{"formula": "tetragonal intermetallic MgRu2Al3", "sg": "P4/mmm", "xc": "DFT (r2SCAN)", "K0 [GPa]": 130}